PBEsol gives neutral molybdenum on the tantalum site (Mo<sub>Ta</sub>) (next to 3 Co, 4 Mo and 1 Ru) in Ta<sub>4</sub>Mo<sub>2</sub>RuCo (R-3m) (supercell size: 32 atoms) a density of states N(E) averaged over approximately E<sub>F</sub> ± 0.4 eV of 0.533 states/eV per atom, a spin polarization near the Fermi level of 17.64 %, a total spin magnetic moment of the cell of 5.266 Bohr magnetons and a maximum site-projected spin moment of 1.146 Bohr magnetons.

HSEsol gives CaCuW2O8 (P-1) a theoretical energy gap between occupied and unoccupied states of 2.972 eV and a maximum site-projected spin moment of 0.756 Bohr magnetons.

PBEsol gives Ga substituting for Si (site 6 of 7) in Si7C3Ge4 (P1) (1 in 14) an energy of substitution of -0.09 eV.

r2SCAN+rVV10 predicts that a neutral magnesium monovacancy (V<sub>Mg</sub>) in Mg<sub>2</sub>CrCo<sub>3</sub>S<sub>8</sub> (R-3m) (vs. pure elements, 28 atoms/cell) (remark: not the ground state) has an E<sub>form</sub> of 4.29 eV.

SCAN+rVV10 gives Br substituting for Se in Y6P3TeSe2 (P-1) (1 in 6) (remark: doubtful: it includes the strain energy of another functional's geometry) an energy of substitution of 1.07 eV.

HSE12s predicts that Y<sub>2</sub>ZnAl (P4/mmm) has a density of states N(E) averaged over approximately E<sub>F</sub> ± 0.4 eV of 0.493 states/eV per atom.

WC predicts that Ta2WMo (P4/mmm) has a theoretical band gap of 0.00 eV.

rev-vdW-DF2 predicts that Ti<sub>3</sub>Ir<sub>2</sub>Zn<sub>3</sub> (P-62m) has a theoretical band gap of 0.00 eV.